Simulation summary

Formula & System & Theory & Remark & Result \\
\hline
hydroxylated α-cristobalite SiO$_2$(101) (single silanols, 4.9 OH/nm²) & O atom (in C2H8HfInO3; bonded to H, Hf and In) of the adsorbed product of the step Hf-O-H* + InMe3 → Hf-O-InMe2* + CH4 (earlier: HfCl4 binds at O-H and loses Cl as HCl, then H2O replaces the grafted group's Cl with OH, releasing HCl (three times)), coverage = 0.61/nm2 & r2SCAN+rVV10 & the product may have lower forms & bond length O-H 0.96 Å; bond length O-Hf 2.03 Å; bond length O-In 2.35 Å; height above the adsorbate-free surface's top heavy atom 2.7 Å \\
amorphous Al$_2$O$_3$ with 7.2 OH groups/nm² & surface O atom (bonded to 2 H and Al; 0.1 Å below the adsorbate-free surface's top heavy atom) beside reacted HCl (split into Cl (on Al) and H (on O)), coverage = 0.90/nm2 & r2SCAN+rVV10 & one small patch, and a learned potential made the glass; the surface is metastable, as it has a lower form; other products may be lower & bond length O-H 0.97 Å; bond length O-Al 2.00 Å \\
hydroxylated monoclinic HfO2(-111), with 2.3 terminal OH and 2.3 bridging OH per nm² & surface O atom (bonded to H and Hf, and to Sn of the adsorbate; 0.1 Å above the adsorbate-free surface's top heavy atom) beside reacted Sn(NMe2)4 (turned into C8H25N4Sn (with H from the slab, on Hf and O)), coverage 0.76 per nm² & r2SCAN+rVV10 & other products may be lower & bond length O-H 0.96 Å; bond length O-Hf 2.18 Å; bond length O-Sn (to the adsorbate) 2.10 Å \\